Simulation summary

| crystal | system | functional | remark | A_iso(¹H) [MHz] | ¹H hyperfine coupling tensor principal component (smallest in magnitude) [MHz] | middle eigenvalue of the ¹H hyperfine matrix (ordered by magnitude) [MHz] | ¹H A-tensor principal value (largest by absolute value) [MHz] |
|---|---|---|---|---|---|---|---|
| a-InGaZnO4 at a low density of 4.75 g/cm³ | H atom (neighbours Zn at 1.65 Å (which has 3 O), In at 2.08 Å (5 O); nearest O at 2.48 and 2.62 Å) at interstitial H (charge 0; as H on metal; nearest metals Zn at 1.6 Å, In at 2.1 Å, Zn at 3.2 Å, In at 3.5 Å and Ga at 3.6 Å) | LAK on r2SCAN geometries | a learned potential made the glass; the structure isn't a minimum in HSE06; this form is never the stable one in HSE06 | 555 | 553 | 555 | 557 |